crystal & symmetry & theory & result \\
\hline
tetragonal Mg30Ba5P7 & P4/mmm & r²SCAN & share of sunlight that a flat surface absorbs 25 %; plasmonic quality −ε1/ε2 at 532 nm 1.49; reflectance at 532 nm 70 %; transmittance of daylight through a film 10 nm thick 46 %; contrast of the reflectance between polarisations at 532 nm 8 points; ratio of the second-greatest to the greatest of the three principal plasma energies 1 \\
tetragonal Al7SrP & I4mm & r²SCAN & share of sunlight that a flat surface absorbs 25 %; plasmonic quality −ε1/ε2 at 532 nm 0.62; reflectance at 532 nm 71 %; transmittance of daylight through a film 10 nm thick 10 %; contrast of the reflectance between polarisations at 532 nm 9 points \\
cubic Ag2MgCa & Fm-3m & r²SCAN & share of sunlight that a flat surface absorbs 13 %; plasmonic quality −ε1/ε2 at 350 nm 0.14; reflectance at 350 nm 27 %; transmittance of daylight through a film 10 nm thick 53 %; contrast of the reflectance between polarisations at 350 nm 0 points; ratio of the second-greatest to the greatest of the three principal plasma energies 1 \\
hexagonal Ga6Y2Ca & P6/mmm & r²SCAN & share of sunlight that a flat surface absorbs 50 %; plasmonic quality −ε1/ε2 at 555 nm 0.00; reflectance at 555 nm 46 %; transmittance of daylight through a film 10 nm thick 33 %; contrast of the reflectance between polarisations at 555 nm 12 points; ratio of the second-greatest to the greatest of the three principal plasma energies 0.99 \\
Cu3NiS8 & R-3 & r²SCAN & share of sunlight that a flat surface absorbs 62 %; plasmonic quality −ε1/ε2 at 633 nm 0.00; reflectance at 633 nm 17 %; transmittance of daylight through a film 10 nm thick 74 %; contrast of the reflectance between polarisations at 633 nm 5 points; ratio of the second-greatest to the greatest of the three principal plasma energies 1 \\
tetragonal CrW4SiB2 & I4/mcm & r²SCAN & share of sunlight that a flat surface absorbs 37 %; plasmonic quality −ε1/ε2 at 633 nm 0.31; reflectance at 633 nm 60 %; transmittance of daylight through a film 10 nm thick 27 %; contrast of the reflectance between polarisations at 633 nm 2 points; ratio of the second-greatest to the greatest of the three principal plasma energies 0.96 \\
trigonal In3Pt2 & P-3m1 & r²SCAN & share of sunlight that a flat surface absorbs 43 %; plasmonic quality −ε1/ε2 at 633 nm 0.00; reflectance at 633 nm 55 %; transmittance of daylight through a film 10 nm thick 20 %; contrast of the reflectance between polarisations at 633 nm 5 points; ratio of the second-greatest to the greatest of the three principal plasma energies 1 \\
tetragonal AlCaSi & I41md & r²SCAN & share of sunlight that a flat surface absorbs 54 %; plasmonic quality −ε1/ε2 at 555 nm 0.00; reflectance at 555 nm 39 %; transmittance of daylight through a film 10 nm thick 37 %; contrast of the reflectance between polarisations at 555 nm 0 points; ratio of the second-greatest to the greatest of the three principal plasma energies 1 \\
monoclinic ThCa2S3 & C2/m & r²SCAN & share of sunlight that a flat surface absorbs 54 %; transmittance of daylight through a film 200 nm thick 5 % \\
ScRh6Ir & Fm-3m & r²SCAN & share of sunlight that a flat surface absorbs 21 %; plasmonic quality −ε1/ε2 at 633 nm 1.05; reflectance at 633 nm 79 %; transmittance of daylight through a film 10 nm thick 15 %; contrast of the reflectance between polarisations at 633 nm 0 points; mean ε2 of the transitions between bands from 800 to 2500 nm 80.9 \\
cubic ZnLi3 & Fm-3m & r²SCAN & share of sunlight that a flat surface absorbs 12 %; plasmonic quality −ε1/ε2 at 300 nm 0.98; reflectance at 300 nm 49 %; transmittance of daylight through a film 10 nm thick 63 % \\
monoclinic TaTe3 & P21/m & r2SCAN+rVV10 & share of sunlight that a flat surface absorbs 53 %; plasmonic quality −ε1/ε2 at 633 nm 0.00; reflectance at 633 nm 46 %; transmittance of daylight through a film 10 nm thick 35 %; contrast of the reflectance between polarisations at 633 nm 22 points \\
tetragonal Cd4Mg4Ba & I4/mmm & r2SCAN+rVV10 & share of sunlight that a flat surface absorbs 24 %; plasmonic quality −ε1/ε2 at 800 nm 0.84 \\
orthorhombic Rh4CaKAs4 & Cmmm & r²SCAN & share of sunlight that a flat surface absorbs 52 %; plasmonic quality −ε1/ε2 at 633 nm 0.00; reflectance at 633 nm 42 %; transmittance of daylight through a film 10 nm thick 30 %; contrast of the reflectance between polarisations at 633 nm 1 points; ratio of the second-greatest to the greatest of the three principal plasma energies 0.87 \\
orthorhombic ZnMg2Sr2 & Immm & r²SCAN & share of sunlight that a flat surface absorbs 30 %; plasmonic quality −ε1/ε2 at 350 nm 1.00; reflectance at 350 nm 57 %; transmittance of daylight through a film 10 nm thick 41 %; contrast of the reflectance between polarisations at 350 nm 18 points; ratio of the second-greatest to the greatest of the three principal plasma energies 0.74 \\
Y2C electride & R-3m & r2SCAN+rVV10 & share of sunlight that a flat surface absorbs 62 %; plasmonic quality −ε1/ε2 at 633 nm 0.00; reflectance at 633 nm 39 %; contrast of the reflectance between polarisations at 633 nm 6 points \\
hexagonal Mo2BaN4 & P6322 & r²SCAN & share of sunlight that a flat surface absorbs 55 %; transmittance of daylight through a film 200 nm thick 5 %; ratio of the second-greatest to the greatest of the three principal plasma energies 1; reflectance at 555 nm 21 %; plasmonic quality −ε1/ε2 at 555 nm 0.00; contrast of the reflectance between polarisations at 555 nm 37 points \\
orthorhombic AlZnCa & Pnma & r²SCAN & share of sunlight that a flat surface absorbs 39 %; plasmonic quality −ε1/ε2 at 300 nm 0.87; reflectance at 300 nm 58 %; transmittance of daylight through a film 10 nm thick 20 % \\
tetragonal BiMgAcAs & I4/mmm & r2SCAN+rVV10 & share of sunlight that a flat surface absorbs 50 %; plasmonic quality −ε1/ε2 at 555 nm 0.00; reflectance at 555 nm 35 %; transmittance of daylight through a film 10 nm thick 44 %; contrast of the reflectance between polarisations at 555 nm 13 points; ratio of the second-greatest to the greatest of the three principal plasma energies 1 \\
trigonal Ru2TcY3 & P-3m1 & r²SCAN & share of sunlight that a flat surface absorbs 37 %; plasmonic quality −ε1/ε2 at 450 nm 0.00; reflectance at 450 nm 39 %; contrast of the reflectance between polarisations at 450 nm 1 points \\
hexagonal Sn3HgAu2 & P63/mcm & r2SCAN+rVV10 & share of sunlight that a flat surface absorbs 21 %; plasmonic quality −ε1/ε2 at 633 nm 0.99; reflectance at 633 nm 78 %; transmittance of daylight through a film 10 nm thick 17 %; contrast of the reflectance between polarisations at 633 nm 2 points; mean ε2 of the transitions between bands from 800 to 2500 nm 54.5 \\
1T-Nb2CS2 & - & r2SCAN+rVV10 & share of sunlight that a flat surface absorbs 53 %; plasmonic quality −ε1/ε2 at 633 nm 0.00; reflectance at 633 nm 30 % \\
hexagonal AuMg2Li & P63/mmc & r²SCAN & share of sunlight that a flat surface absorbs 30 %; plasmonic quality −ε1/ε2 at 633 nm 0.44; reflectance at 633 nm 59 %; transmittance of daylight through a film 10 nm thick 29 %; contrast of the reflectance between polarisations at 633 nm 13 points; ratio of the second-greatest to the greatest of the three principal plasma energies 0.88 \\
monoclinic BiIn3Li & Cm & r2SCAN+rVV10 & share of sunlight that a flat surface absorbs 26 %; plasmonic quality −ε1/ε2 at 532 nm 0.83; reflectance at 532 nm 73 %; transmittance of daylight through a film 10 nm thick 15 %; contrast of the reflectance between polarisations at 532 nm 5 points; ratio of the second-greatest to the greatest of the three principal plasma energies 0.97 \\